crystal; symmetry; functional; remark; formation energy [eV per atom]
NbOsP; F-43m; DFT-HSE06; -; -0.60
defect chalcopyrite cadmium indium telluride; -; DFT-PBEsol; -; -0.32
CaMgBiH; P4/nmm; PET-OMAD-S (machine-learned potential); -; -0.58
Na3H3I2ClBr3; Cm; PET-OMat-S+D3(BJ) (machine-learned potential); -; -1.03
HfMoS3Te; P3m1; r2SCAN+rVV10; -; -1.12
Li3H3I2ClBr3; Cm; PET-OMat-S+D3(BJ) (machine-learned potential); -; -1.05
ZrSSe; P6_3mc; MS-PBEl; doubtful: it includes the strain energy of another functional's geometry; -1.47
TaTiMo10; P-1; AM05; doubtful: it includes the strain energy of another functional's geometry; -0.10
AgCd2GaTe4; I-42m; optPBE-vdW; -; -0.34
ZrTi3C2S2; P3m1; DFT-r2SCAN; -; -1.48
AgHg2InSe3S; Cm; MACE-MPA-0+D3(BJ) (machine-learned potential); -; -0.30
CuAgSn; R-3m; DFT-PBEsol; -; 0.06
La3Zn; P4/mmm; DFT (LDA); doubtful: it includes the strain energy of another functional's geometry; -0.09
LaYIr2B2N2; P4mm; DFT-HSE06; doubtful: it includes the strain energy of another functional's geometry; -1.22
Au2SnInSb; P3m1; SG4; -; -0.10
ordered Sn0.5Ge0.4Si0.1; Imm2; DFT (LDA); doubtful: it includes the strain energy of another functional's geometry; 0.07
GaAlBSbP2; C2; DFT-PBEsol; -; -0.05
Lu3Cu2AgO6; C2/m; DFT-PBEsol; -; -2.33
NaBaBiWO6; F-43m; WC; doubtful: it includes the strain energy of another functional's geometry; -2.13
VPt3Zn2; P4/mmm; rev-vdW-DF2; -; -0.56
Ca2Pd2Sn; Immm; DFT-HSE06; -; -0.88
V2CGa; R-3m; DFT-PBEsol; -; -0.53
Rb2ZrClI3Br2; Cm; DFT-r2SCAN; -; -1.83
Pb5GeTe6; C2/m; DFT-PBEsol; -; -0.31
Ti2NiAl3; R-3m; DFT (LDA); -; -0.49
Zn2SnGeN4; Pc; PET-MAD-S 1.6 (machine-learned potential); -; -0.25
InGa2AlN2As2; Cm; DFT (LDA); doubtful: it includes the strain energy of another functional's geometry; -0.40
Cs2CaCl2I2; I4/mmm; DFT-r2SCAN; -; -2.29
Ga4B2As3Sb3; P3m1; PET-OMat-S (machine-learned potential); -; 0.18
Au7Pt; Fm-3m; PET-OMAD-S (machine-learned potential); -; 0.01
BaCaLi2P2; P-3m1; DFT-r2SCAN; -; -1.15
Pt3Ag; P-6m2; WC; -; 0.02